{"formula": "a-SiO2 with a surface OH coverage of 4.1 per nm²", "case": "reaction O-H* + Hf(NMe2)4 → O-Hf(NMe2)3* + HNMe2 (Hf(NMe2)4 = tetrakis(dimethylamido)hafnium) at a full inhibitor layer of dichlorodimethylsilane (bound by SiMe2Cl2 + H* → SiC2H6Cl* + HCl; 2.8 per nm²), A = 1.45 nm², P = 10 Pa", "xc": "transition-state theory on optB88-vdW//r2SCAN+rVV10", "remark": "not checked against measurements; from a constrained structure, not a true saddle; one patch of a glass that a learned potential made; the slab has a lower form; with estimated vibrations", "log10 of the net rate per site in s⁻¹, ignoring competing reactions (150 °C)": 2.9, "log10 of the net rate per site in s⁻¹, ignoring competing reactions (250 °C)": 1.3, "log10 of the net rate per site in s⁻¹, ignoring competing reactions (350 °C)": 0.3}
{"formula": "clean (100) surface of TiN", "case": "reaction MoCl5 → MoCl4* + Cl* at a full inhibitor layer of benzenethiol (bound by PhSH → C6H5S* + ½ H2; 2.8 per nm²), less one molecule per cell,, A = 1.78 nm², P = 10 Pa", "xc": "transition-state theory on r2SCAN+rVV10", "remark": "not checked against measurements; an unconfirmed saddle; the inhibitors move aside, over an unknown barrier; the product can fall back, so it assumes a further step that takes 1 s; with estimated vibrations", "log10 of the net rate per site in s⁻¹, ignoring competing reactions (250 °C)": -8.4, "log10 of the net rate per site in s⁻¹, ignoring competing reactions (400 °C)": -6.4, "log10 of the net rate per site in s⁻¹, ignoring competing reactions (550 °C)": -5.1}